Simulation summary

amorphous InZnO_x (In/Zn = 1/1), Zn atom (with a share of the trapped electrons; neighbours O at 1.98, 1.98 and 2.12 Å; nearest metal Zn at 2.50 Å; 2.16 Å from the defect) at an O vacancy holding one H (charge -1; as H on metal; the missing O was bonded to 1 In and 3 Zn; nearest metals Zn at 2.2 Å, Zn at 2.2 Å, Zn at 2.2 Å, In at 2.3 Å and Zn at 2.7 Å); r2SCAN meta-GGA (remark: a learned potential made the glass; it may ionize in a larger cell; metals trap two of the electrons, and in HSE06 such forms are almost never as stable as charge +1); Δns in the atomic sphere relative to the same atom without the defect 0.06
non-crystalline In–Ga–Zn oxide with [In]:[Ga]:[Zn] = 2:3:1, Ga atom (with a share of the trapped electrons; neighbours O at 1.86, 1.88 and 1.94 Å; nearest metal In at 3.07 Å; 1.67 Å from the defect) at an O vacancy (charge 0; the missing O was bonded to 2 In and 2 Ga; nearest metals Ga at 1.7 Å, In at 1.9 Å, Ga at 2.6 Å, In at 2.7 Å and Ga at 3.6 Å); r2SCAN meta-GGA (remark: a learned potential made the glass); Δns in the atomic sphere relative to the same atom without the defect 0.08
amorphous GaZnO_x (Ga/Zn = 1/2), Zn atom (with a share of the trapped electrons; neighbours O at 1.92, 2.02 and 2.26 Å; nearest metal Ga at 2.38 Å; 4.93 Å from the defect) at an O vacancy holding one H (charge -1; as H on metal; the missing O was bonded to 1 Ga and 2 Zn; nearest metals Zn at 1.3 Å, Zn at 2.0 Å, Ga at 2.7 Å, Ga at 3.2 Å and Ga at 3.4 Å); r2SCAN meta-GGA (remark: a learned potential made the glass; metals trap two of the electrons, and in HSE06 such forms are almost never as stable as charge +1); Δns in the atomic sphere relative to the same atom without the defect 0.11
non-crystalline In–Ga–Zn oxide with [In]:[Ga]:[Zn] = 1:1:2, In atom (with a share of the trapped electrons; neighbours O at 2.10, 2.20 and 2.21 Å; nearest metal In at 2.86 Å; 1.7 Å from the defect) at an O vacancy with one H 3.1 Å away (charge -1; as H on metal; the missing O was bonded to 1 In, 1 Ga and 2 Zn; the metals nearest to the vacant site are In at 1.7 Å, In at 2.1 Å, Zn at 2.2 Å, Ga at 2.7 Å and Zn at 3.2 Å); r2SCAN meta-GGA (remark: a learned potential made the glass; metals trap two of the electrons, and in HSE06 such forms are almost never as stable as charge +1; includes a lasting rearrangement of the glass); Δns in the atomic sphere relative to the same atom without the defect 0.13
amorphous GaZnO_x (Ga/Zn = 2/1), Zn atom (with a share of the trapped electrons; neighbours O at 1.91, 1.93 and 2.45 Å; nearest metal Ga at 2.39 Å; 2.9 Å from the defect) at interstitial H (charge -1; as a hydroxyl; nearest metals Ga at 2.5 Å, Zn at 2.6 Å, Ga at 2.7 Å, Zn at 2.7 Å and Zn at 2.9 Å); r2SCAN meta-GGA (remark: a learned potential made the glass; metals trap two of the electrons; includes a lasting rearrangement of the glass); Δns in the atomic sphere relative to the same atom without the defect 0.05
amorphous-phase Ga2O3, Ga atom (with a share of the trapped electrons; neighbours O at 1.87, 1.96 and 1.98 Å; nearest metal Ga at 2.68 Å; 1.61 Å from the defect) at an O vacancy (charge 0; the missing O was bonded to 3 Ga; nearest metals Ga at 1.6 Å, Ga at 1.8 Å, Ga at 2.1 Å, Ga at 3.1 Å and Ga at 3.3 Å); r2SCAN meta-GGA (remark: a learned potential made the glass); Δns in the atomic sphere relative to the same atom without the defect 0.14
amorphous In-Ga oxide (In:Ga = 2:1), Ga atom (with a share of the trapped electrons; neighbours O at 1.91, 1.94 and 1.95 Å; nearest metal In at 2.72 Å; 3.99 Å from the defect) at an O vacancy holding one H (charge -1; as H on metal; the missing O was bonded to 2 In and 1 Ga; nearest metals Ga at 1.9 Å, In at 2.1 Å, In at 2.3 Å, In at 3.2 Å and Ga at 3.3 Å); r2SCAN meta-GGA (remark: a learned potential made the glass; metals trap two of the electrons, and in HSE06 such forms are almost never as stable as charge +1); Δns in the atomic sphere relative to the same atom without the defect 0.10
non-crystalline In–Ga–Zn oxide with [In]:[Ga]:[Zn] = 1:4:1, In atom (with a share of the trapped electrons; neighbours O at 2.12, 2.20, 2.34 and 2.50 Å; nearest metal Ga at 2.67 Å; 1.83 Å from the defect) at an O vacancy holding one H (charge -1; as H on metal; the missing O was bonded to 1 In, 1 Ga and 1 Zn; nearest metals Ga at 1.5 Å, In at 1.8 Å, Zn at 2.3 Å, In at 3.4 Å and Ga at 3.6 Å); r2SCAN meta-GGA (remark: a learned potential made the glass; metals trap two of the electrons, and in HSE06 such forms are almost never as stable as charge +1); Δns in the atomic sphere relative to the same atom without the defect 0.16
non-crystalline In–Ga–Zn oxide with [In]:[Ga]:[Zn] = 3:1:1, Zn atom (with a share of the trapped electrons; neighbours O at 1.98, 1.99 and 2.04 Å; nearest metal In at 2.57 Å; 1.54 Å from the defect) at an O vacancy (charge 0; the missing O was bonded to 2 In and 2 Zn; nearest metals Zn at 1.5 Å, In at 1.9 Å, In at 2.3 Å, Zn at 2.3 Å and Zn at 3.5 Å); r2SCAN meta-GGA (remark: a learned potential made the glass; it may ionize in a larger cell); Δns in the atomic sphere relative to the same atom without the defect 0.05
non-crystalline In–Ga–Zn oxide with [In]:[Ga]:[Zn] = 2:1:1, Zn atom (with a share of the trapped electrons; neighbours O at 1.94, 1.95 and 2.20 Å; nearest metal In at 2.61 Å; 4.12 Å from the defect) at interstitial H (charge -1; as a hydroxyl; nearest metals Ga at 2.4 Å, In at 2.5 Å, Ga at 2.7 Å, Zn at 2.7 Å and In at 2.7 Å); r2SCAN meta-GGA (remark: a learned potential made the glass; metals trap two of the electrons, and in HSE06 such forms are almost never as stable as charge +1; includes a lasting rearrangement of the glass); Δns in the atomic sphere relative to the same atom without the defect 0.05